Calculated properties

r2SCAN+rVV10 run on intermetallic CaLa2Bi9 (P4/mmm, No. 123) finished: calculated Eg^SOC = 0.00 eV
DFT (r2SCAN) run on Hf2TiNi2Pd2As4 (Pm, No. 6) finished: calculated Eg^SOC = 0.00 eV
r2SCAN+rVV10 run on La2Y3ScTe6 (C2/m) finished: calculated Eg^SOC = 0.00 eV
r2SCAN+rVV10 run on La4GeSbSe2 (P2/m, No. 10) finished: calculated Eg^SOC = 0.00 eV
DFT (r2SCAN) run on intermetallic La2CuSn6 (Amm2, No. 38) finished: calculated Eg^SOC = 0.00 eV
r2SCAN+rVV10 run on Tl3Bi3VS8 (R-3m) finished: calculated Eg^SOC = 0.00 eV
DFT (r2SCAN) run on intermetallic Pd2AuSn2 (P-3m1, No. 164) finished: calculated Eg^SOC = 0.00 eV
DFT (r2SCAN) run on intermetallic Ta2MnRh (P4/mmm, No. 123) finished: calculated Eg^SOC = 0.00 eV
DFT (r2SCAN) run on BaPdSnSi2 (I4mm) finished: calculated Eg^SOC = 0.00 eV
DFT (r2SCAN) run on intermetallic WRh5 (Cmmm, No. 65) finished: calculated Eg^SOC = 0.00 eV
r2SCAN+rVV10 run on tin vanadium sulfide (SnVS3) (Pnma, No. 62) finished: calculated Eg^SOC = 0.00 eV
DFT (r2SCAN) run on intermetallic Sc2Pt6Al15 (Cmcm, No. 63) finished: calculated Eg^SOC = 0.00 eV
DFT (r2SCAN) run on intermetallic Mg14ZnSn (Amm2, No. 38) finished: calculated Eg^SOC = 0.00 eV
DFT (r2SCAN) run on yttrium iron iridium silicide (Y4Fe3IrSi4) (P-4m2, No. 115) finished: calculated Eg^SOC = 0.00 eV
DFT (r2SCAN) run on SrGaSn (P-6m2) finished: calculated Eg^SOC = 0.00 eV
hybrid DFT (HSE06) run on CuPtAsSe2 (Cmc21, No. 36) finished: calculated Eg^SOC = 0.00 eV